Simulation summary

* H solute at a Σ27 [1-10](115) symmetric tilt GB in FCC Cu, solute coverage of one atom per 1.00 nm²: r2SCAN (remark: only its sign was checked against measurements) Rice-Wang change in cleavage work per impurity atom (negative when embrittling), impurity at its minimum-energy site on either cleaved surface -0.65 eV, Δ(2γ_int), solute at its most stable site on either fracture surface -0.10 J/m^2
* Pd at the Σ5 (310)[001] symmetric tilt grain boundary in bcc Mo, one solute atom per 0.78 nm²: r2SCAN (remark: only its sign was checked against measurements) Rice-Wang change in cleavage work per impurity atom (negative when embrittling), impurity at its minimum-energy site on either cleaved surface -1.12 eV, Δ(2γ_int), solute at its most stable site on either fracture surface -0.23 J/m^2
* W substituting for Al at the (211) twin boundary in θ-CuAl2, one solute atom per 0.74 nm²: RPBE (remark: not checked against measurements) Rice-Wang ΔW_sep per solute, no solute migration to a better surface site after cleavage (< 0 embrittling) 1.54 eV